## Dy6H8O3Cl4(0001) (No. 156), against: GaAs
band alignment (HSE06, as a correction to r2SCAN+rVV10) results
remark: from the mean of two unlike faces; 4f levels left out
HSE06 conduction band offset relative to GaAs for the most stable surface: -0.21 eV
VBO for holes coming from GaAs (HSE06, most stable face): 0.74 eV
lowest carrier injection barrier from GaAs calculated with the HSE06 hybrid functional: -0.21 eV